Computed values

| formula | space group | system | functional | remark | result |
|---|---|---|---|---|---|
| zero-bias MIM junction of FE ZrO2(001) (Pca2_1) with Ir(111) on both sides | - | 8 cation planes thick, fcc Ir strained to fit the film, abrupt single-domain model, polarization counted from cubic fluorite, at the interface that the polarization points toward | r2SCAN+rVV10 | not checked against measurements; the electrode is strained by up to 6.2% | interfacial separation (outermost film cations to first electrode plane) 2.53 Å; Δz_buckling (first electrode layer) 0.28 Å; Bader charge summed over the near half of the electrode, per interface area -1.90 e/nm²; Bader atomic charge averaged over the film's outermost O atoms -1.21 e; height of the film's outermost O atom relative to its last cation plane 0.41 Å |
| the aqueous equilibrium [Sb(OH)4]⁻ + C2H4O2 ⇌ [Sb(C2H3O2)(OH)3]⁻ + H2O | - | ligand, in any protonation state: acetate | PBE0-D3(BJ)/SMD//B3LYP-D4 with no outer waters | not checked against measurements, and ωB97M-V/SMD's mean absolute error on binding constants is 8.1 log units | common logarithm of the reaction equilibrium constant at 25 °C 8.2 |
| ZnInGaO4 | R3m, no. 160 | Cr atom occupying a Zn lattice site, ordered cell, q = +2, 2 unpaired spins, no phonon-electron scattering, n_def = 1e20 cm⁻³, isotropic average | PBEsol (partly with r2SCAN force constants) + T-matrix and Boltzmann transport | the same calculation in r2SCAN missed its lab check on dopants that give free carriers; the defect's scattering is probably a little low; leaves out scattering by the defect's spin or reorientation; the real, disordered material conducts heat much less well | k_L (T = 300 K, boundary scattering length 20 nm) 4.73 W m-1 K-1; k_L (T = 300 K, boundary scattering length 100 nm) 8.07 W m-1 K-1; k_L (T = 300 K, boundary scattering length 1000 nm) 13.7 W m-1 K-1 |
| rutile SnO2 | P42/mnm | S on O's site, charge 0, atom: O with 3 Sn at 2.03 to 2.10 Å, 2.8 Å from the defect | r2SCAN ΔSCF | such values missed their lab check | O 1s binding energy shift with respect to the pristine bulk -0.24 eV; initial-state O 1s binding-energy shift with respect to the pristine crystal -0.18 eV; screening contribution to the O 1s binding-energy shift with respect to the pristine crystal -0.06 eV |
| densified a-SiO2 | - | one Xe atom | transition-state theory on r2SCAN on r2SCAN+rVV10 geometries | not checked against measurements; the glass is a bond-switching model; uncertain by an order of magnitude or more; a real film may be far more permeable | log10 permeability in mol/(m s Pa) at 25 °C (dilute-gas limit, median of 5 cells) -98.6; log10 permeability in mol/(m s Pa) at 200 °C (dilute-gas limit, median of 5 cells) -67.6; log10 permeability in mol/(m s Pa) at 400 °C (dilute-gas limit, median of 5 cells) -51.8; log10 permeability in mol/(m s Pa) at 900 °C (dilute-gas limit, median of 5 cells) -35.9 |
| Hf0.5Zr0.5O2 (polar orthorhombic Pca2₁) doped with Ga on 6.25% of the cation sublattice and charge-balanced by vacancies on 1.56% of O sites | - | single-domain (111) epitaxial film at -1% in-plane biaxial strain, single Hf15Zr15Ga2O63 SQS, 1 ∥ long axis, 3 ∥ polarization defined relative to the fluorite phase | DFT-LDA | not checked against measurements | e33 -1.71 C/m²; e31 -0.88 C/m²; e32 -1.62 C/m²; e15 -0.14 C/m²; e24 0.97 C/m² |
| pristine InP(110) | - | O atom (in ClMoO2; bonded to Mo, and to In of the surface; one of 2 alike) of the adsorbed product of the step MoO2Cl2 → MoO2Cl* + Cl*, adsorbed at a surface density of 0.68 × 10¹⁴ per cm² | r2SCAN ΔSCF on r2SCAN+rVV10 geometries | not checked against measurements; the product may have lower forms | ΔBE_initial(O 1s) vs. O bonded to Mo in MoO2Cl2(g) 0.08 eV |
| Mo | Im-3m, no. 229 | free-standing (110) slab, 1.34 nm thick,, 6-layer slab at 300 K, current in the [001] direction | PBEsol on rescaled r2SCAN geometries | not checked against measurements | Sharvin conductance per unit width with E_F shifted by -0.2 eV 24.2 G₀/nm; Sharvin conductance per unit width with E_F shifted by -0.1 eV 24.6 G₀/nm; Sharvin conductance per unit width with E_F shifted by +0.1 eV 26.3 G₀/nm; Sharvin conductance per unit width with E_F shifted by +0.2 eV 27.9 G₀/nm |
| Hf(N(CH3)2)2/HfN(100) (Hf/N-terminated) | - | - | r2SCAN+rVV10//rev-vdW-DF2 | the same calculation in rev-vdW-DF2 missed its lab check; the program warned about an electronic state | energy of formation from Hf(s), CH4(g), NH3(g) and H2(g) 1.37 eV |
| amorphous oxide with a metal composition of In:Ga:Zn = 1:2:1 | - | O atom (neighbours In at 2.06 Å (which has 5 O), In at 2.06 Å (5 O), In at 2.11 Å (5 O)), melt-quench model no. 1, without defects, 1 eV smearing, energy calibration from the experimental ZnO peak position | r2SCAN with half a core hole | such values missed their lab check; a learned potential made the glass | O K-edge absorption onset at a cross section of 0.25 Mb 531.27 eV; O K-edge absorption centroid position in the 528–548 eV window 538.36 eV; energy of the 1st of 4 peaks in the oxygen K-edge X-ray absorption spectrum 532.9 eV; O K-edge NEXAFS peak energy (2nd peak out of 4) 537.0 eV; O K-edge XANES peak position (peak 3 of 4) 539.2 eV; O K-edge XANES peak energy (peak 4 of 4) 541.0 eV |
| diamond cubic Si | Fd-3m, no. 227 | defect pair of a Ge substitutional and an interstitial C atom, charge -1, spin 1/2, about Cs symmetry, nucleus: C with 3 Si at 1.76 to 1.80 Å, part of the defect, 1.76 Å from the atom with the most spin | r2SCAN on HSE06 geometries | rough, as it's sensitive to the k-mesh; in a test radical the isotropic part was over 25% off the all-electron value | ¹³C isotropic hyperfine parameter a_iso 11.0 MHz; ¹³C anisotropic hyperfine parameter b (A∥ = a + 2b) 1.75 MHz |
| P–I pair (neutral atoms, isolated) | - | zero of energy at infinitely separated atoms, lowest electronic state obtained | scalar-relativistic MP2 | not checked against measurements | interaction energy at a separation of 1.6 Å 11.67 eV; interaction energy at a separation of 1.8 Å 2.976 eV; interaction energy at a separation of 2 Å -0.714 eV; interaction energy at a separation of 2.2 Å -2.037 eV |